At the r2SCAN, with HSE06's ε∞ level, Gd5C2Cl9 (P21/c) shows a highest vibration at Γ, with the longitudinal shift of 1195 cm⁻¹ and a width of negative permittivity between 770 and 1250 cm⁻¹ of 0 cm⁻¹.

At the r2SCAN+U, with HSE06's ε∞ level, CrTiSbO6 (P-421m) shows a highest vibration at Γ, with the longitudinal shift of 823 cm⁻¹ and a static birefringence of 1.88.

According to r2SCAN+U, with HSE06's ε∞, copper metagermanate (P21/c) has a highest vibration at Γ, with the longitudinal shift of 826 cm⁻¹ and a static birefringence of 0.697.

At the r2SCAN+U+rVV10, with HSE06's ε∞ level, YMoO3 (Pnma) shows a highest vibration at Γ, with the longitudinal shift of 694 cm⁻¹ and a static birefringence of 0.796.

According to r2SCAN+U, with HSE06's ε∞, gadolinium orthovanadate (I41/amd) has a highest vibration at Γ, with the longitudinal shift of 969 cm⁻¹.

At the r2SCAN+U, with HSE06's ε∞ level, Sr4V4O11 (Cmmm) shows a highest vibration at Γ, with the longitudinal shift of 850 cm⁻¹ and a static birefringence of 1.819.

According to r2SCAN+U, with HSE06's ε∞, Gd2TiO5 (Pnma) has a highest vibration at Γ, with the longitudinal shift of 878 cm⁻¹ and a largest principal refractive index of 2.01.

According to r2SCAN+U, with HSE06's ε∞, rhombohedral vanadium trioxide has a highest vibration at Γ, with the longitudinal shift of 718 cm⁻¹.

At the r2SCAN, with HSE06's ε∞ level, SrLaZnRuO6 (Pc) shows a highest vibration at Γ, with the longitudinal shift of 714 cm⁻¹ and a static birefringence of 0.276.